Simulation summary

compound	space group	case	method	remark	enthalpy of formation [eV per atom]
PbHg2Se2Te	Immm	-	PBEsol	-	-0.2
Mg₂Zn₂CdSe₄Te	Cm, monoclinic	Cm-type order, 50% pairs of dissimilar atoms	PBEsol	-	-0.7
Nb8Al	C2/m	-	SevenNet-0 (machine-learned potential)	-	0.0
AgZrPd₂	P6₃/mmc, hexagonal	-	optPBE-vdW	-	-0.4
CuCdZn₂O₄	P3m1, trigonal	-	r2SCAN	-	-1.2
BaSrAu₂S₂Br₂	P4mm, tetragonal	-	TM	doubtful: it includes the strain energy of another functional's geometry	-1.2
Hf₃Co₂Pt₂Si₅	Pmm2, orthorhombic	-	r2SCAN	-	-0.7
LiZrNiIn	P4/nmm, tetragonal	-	MACE-MPA-0 (machine-learned potential)	-	-0.2
CaNi₅Se₆	C2/m, monoclinic	-	r2SCAN	-	-0.5
Ta₂Ru₄CoNi	P4/mmm, tetragonal	-	TM	doubtful: it includes the strain energy of another functional's geometry	-0.2
Zr4FeCu3	P4/mmm	-	PBEsol	-	-0.1
Ca₄AsSe₂Cl	I4/mmm, tetragonal	-	HSE06	-	-2.0
ordered Pd₅Se₀.₅S₃.₅	P1, triclinic	-	r2SCAN+rVV10	doubtful: it includes the strain energy of another functional's geometry	-0.4
TiW2AlC2	P63/mmc	-	SCAN+rVV10	doubtful: it includes the strain energy of another functional's geometry	-0.4
AcCd₂BiO₆	R3, rhombohedral	R3-type order, 40% pairs of dissimilar atoms	r2SCAN	-	-1.8
PdAgCuSe₄	Imma, orthorhombic	-	r2SCAN	doubtful: two programs disagree under PBEsol	-0.2
Pt₃Ni₃Cd₂	Pmmm, orthorhombic	-	SevenNet-0 (machine-learned potential)	-	-0.1
PbMg₃SeTe₃	Pmm2, orthorhombic	-	PET-OMat-S+D3(BJ) (machine-learned potential)	-	-0.7
Li₂Sn₃GeTe₆	C2/m, monoclinic	-	r2SCAN	-	-0.4
GeC₂O₄	C2/c, monoclinic	-	rev-vdW-DF2	-	-1.2
V2B	I4/mcm	-	PBEsol	-	-0.6
Ba₂Cu₂ZnO₂S₂	I4/mmm, tetragonal	-	r2SCAN	-	-1.6
ordered InTe₀.₅Se₀.₅	P-6m2, hexagonal	-	PBEsol+D3(BJ)	doubtful: it includes the strain energy of another functional's geometry	-0.3
LiBi	R-3m, rhombohedral	-	LDA	-	-0.4
InTlF6	P-3	-	SCAN+rVV10	doubtful: it includes the strain energy of another functional's geometry	-2.3
KZn4As3	P4/mmm	-	PET-OMat-S (machine-learned potential)	-	-0.3
Cs₂Ag₂HfSe₄	C222, orthorhombic	-	PBEsol	-	-1.0
Sr₃In₂O₅Te	P4/mmm, tetragonal	-	SCAN	doubtful: it includes the strain energy of another functional's geometry	-2.3
Sr₂CuAuO₄	C2/m, monoclinic	-	r2SCAN	-	-1.8
Ca3Hg3As2Sb	P-62m	-	r2SCAN	-	-0.7
Sn4C3O	R-3m	-	PBEsol	-	0.7
CsTl₂OCl	P4/mbm, tetragonal	-	GAM	-	-0.9